Calculated properties

[r²SCAN] triclinic CrW2TeO12 (P1): formation energy per atom = -1.75 eV atom⁻¹
[r2SCAN+rVV10] hexagonal Na2TaNbTe4 (P-6m2): formation energy per atom = -0.70 eV atom⁻¹
[r²SCAN] TaRh6Ir (P4/mmm): formation energy per atom = -0.27 eV atom⁻¹
[r2SCAN+rVV10] Tl2YUSe4 (P2/m): formation energy per atom = -1.40 eV atom⁻¹